First-principles data

[HSE06] stannite-type Cu₂HgGeS₄, Ga(Cu) defect, 1 in 10: calculated maximum gap around the Fermi energy = 0.830 eV, calculated occupied-unoccupied gap = 0.000 eV; vs experiment: undoped Cu2HgGeS4 (high-temperature orthorhombic, Pmn21): band gap = 1.6 eV
[HSE06] HfPt3Se8, sheet: calculated maximum gap around the Fermi energy = 1.280 eV, calculated occupied-unoccupied gap = 1.280 eV